Simulation summary

Formula; Symmetry; Case; Theory; Remark; Result; expt.
AlIn2N5Sc2; R3m; -; DFT-PBEsol; -; harmonic mean of the directional hole effective masses 0.564 m₀; -
ordered In0.5Ga0.5Te; P-6m2; biaxial ε∥ = -0.8%, (0001) plane; PBE+D3(BJ); -; "lattice parameter along the a axis 4.149 Å; c 17.19 Å; calculated density 5.700 g/cm³; mean nearest-neighbour distance 2.684 Å; min. Te–1NN distance 2.700 Å; longest Te bond length in the first coordination shell 2.818 Å"; -
cubic strontium hafnate; -; -; HSE06@PBE; -; calculated E_gap 5.55 eV; band gap = 6.1 eV (cubic perovskite)
AlIn2N4Sc; Cm; -; PET-OMat-S (machine-learned potential); without LO-TO splitting; maximum zone-center phonon frequency (no LO-TO splitting) 622 1/cm; -